| Formula | Symmetry | System | Theory | Remark | Result |
|---|---|---|---|---|---|
| Ba4Bi2Cd2O10(O2) | Cm | - | r²SCAN | - | modulus of elasticity in shear 36 GPa; elastic modulus 95 GPa |
| PdGaO2 | R-3m | - | phonons alone in r2SCAN, at 300 K | - | electron λ_mfp (300 K, r2SCAN) 42.9 nm |
| disilicon carbide | P4_32_12 | - | r2SCANh | without LO-TO splitting | highest phonon wavenumber at q = 0 (without LO–TO splitting) 815 cm-1 |
| antiperovskite La3InO | Pm-3m | spin-orbit: if heavy | r2SCAN with the coupling to phonons | - | Sommerfeld coefficient γ (r2SCAN, SOC-corrected where applicable) 7.89 mJ/(mol K²) |